Formula, Space group, Functional, Result
CaPtF5, No. 15, r²SCAN, distance to the next valence band of its spin 0.97 eV
Ag2MnSnSe4, Pmn21, r2SCAN+rVV10, distance to the next valence band of its spin 0.06 eV
Be3Fe4Si3O12Se, No. 3, r2SCAN+U, distance to the next valence band of its spin 0.00 eV
ZnInCrSe4, No. 74, r²SCAN, distance to the next valence band of its spin 0.00 eV
Rb2ZnMnCl6, Fm-3m, r2SCAN+U+rVV10, distance to the next valence band of its spin 0.54 eV
CsGaUS4, P21/m, r2SCAN+rVV10, distance to the next valence band of its spin 0.00 eV
FeIn2S4, No. 121, r2SCAN+rVV10, distance to the next valence band of its spin 0.86 eV
NaCeSnCl6, P-31c, r2SCAN+U, distance to the next valence band of its spin 0.00 eV; distance to the valence top of the other spin 0.67 eV